Simulation summary

Within r2SCAN+SOC, calcium iridate (No. 182) (+1% isotropic strain within the (0001) plane) is found to have a N(E) within ~0.2 eV of E_F of 0.347 states/eV per atom, a strain energy per atom of 1.507 meV/atom and a mean in-plane normal stress in the tension-positive convention of 1.757 GPa.